Computed values

silver cobalt selenide AgCo<sub>4</sub>Se<sub>8</sub> (F-43m)
functional: r2SCAN meta-GGA
states at the Fermi level: 0.65 per eV per atom

SmPdTl intermetallic (P-62m)
functional: r2SCAN meta-GGA
states at the Fermi level: 0.73 per eV per atom